First-principles data

Formula, Symmetry, Theory, Result
MgCd2UO6, P2_1/c, r²SCAN + SOC, SOC-induced valence-band spin splitting 0.00 meV; linear spin-splitting coefficient for holes 0.00 eV Å; conduction band spin-splitting energy 0.00 meV; conduction-band spin-splitting coefficient α 0.00 eV Å
HfVSi, Pnma, r2SCAN meta-GGA, shortest V–Si distance 2.48 Å; shortest Hf–Si distance 2.70 Å